electron-induced heterolytic cleavage GaCl2Br → GaCl2⁺ + Br⁻ in the gas phase / r2SCAN-D4//ωB97X-D3(BJ) (remark: not checked against measurements) / thermochemical threshold energy at 0 K: 8.48 eV